Simulation summary

According to DFT-r2SCAN, monoclinic NbW2Mo8 (space group C2/m, No. 12) has a cell volume per atom of 15.9 Å³/atom.

At the DFT-r2SCAN level, PtAgSb (space group F-43m) shows a Re εr at 633 nm wavelength of -6.9 and an imaginary permittivity ε″ at 633 nm of 3.8.

At the DFT-HSE06 level, triclinic C8H20F6N4O6PRh2 (space group P-1, No. 2) shows a computed Eg of 1.67 eV.

At the DFT-r2SCAN level, orthorhombic Ni4GaSi (space group Pmc2_1, No. 26) shows an imaginary part of the interband dielectric function at 0.5 eV of 61, an imaginary part of the interband dielectric function at 0.75 eV of 79, an imaginary part of the interband dielectric function at 1 eV of 55, an imaginary part of the interband dielectric function at 1.25 eV of 33, an imaginary part of the interband dielectric function at 1.5 eV of 25 and an imaginary part of the interband dielectric function at 2 eV of 16.

At the DFT-r2SCAN level, Ta2Rh5Al (space group Pbam) shows a Re εr at 633 nm wavelength of 18 and an imaginary permittivity ε″ at 633 nm of 26.

According to DFT-r2SCAN, rhombohedral Sc8As3P3S (space group R-3m, No. 166) has an unscreened Drude plasma frequency ħω_p of 2.36 eV, an unscreened plasma energy (minimum over polarisation directions) of 2.22 eV, a lowest plasmon excitation energy of 17.57 eV, an αs (opaque sample) of 58 %, a T_lum (film thickness 10 nm) of 37 % and a width of the hyperbolic region of 0.00 eV.

According to r2SCAN+rVV10, CsAgHBr3 (space group C2/m) has a hole effective mass along [010] of 0.69 m_e, a hole effective mass at 9° from the c axis of 2.5 m_e and a m* of holes at 9° from the normal to (100) of 16 m_e.

At the DFT-r2SCAN level, hexagonal HoCuPb (space group P6_3/mmc, No. 194) shows a G of 41.8 GPa, a Young's modulus of 106 GPa, a Poisson's ratio of 0.27, a calculated density of 10.9 g/cc, a B of 73.3 GPa and an AU of 0.37.

At the DFT-HSE06 level, orthorhombic SrAg2GeSe4 (space group Pmn2_1, No. 31) shows a computed minimum direct band gap of 1.90 eV and a computed Eg^SOC of 1.57 eV.

At the DFT-r2SCAN level, hexagonal BaCuGe (space group P-6m2, No. 187) shows a reflectivity for light of wavelength 450 nm of 27 %, a reflectivity for light of wavelength 550 nm of 63 %, a reflectivity for light of wavelength 633 nm of 65 % and a reflectivity for light of wavelength 650 nm of 65 %.

According to DFT-r2SCAN, trigonal HfZr3Sn2N2 (space group P3m1, No. 156) has a Hf-5d N(EF) per eV per Hf atom of 0.59, a Zr-4d N(EF) per eV per Zr atom of 0.64, a Sn-5s N(EF) per eV per Sn atom of 0.037, a Sn-5p N(EF) per eV per Sn atom of 0.20 and a N-2p N(EF) per eV per N atom of 0.096.

At the DFT-HSE06 level, Sc2SbP (space group R-3m) shows a computed Eg of 0.00 eV.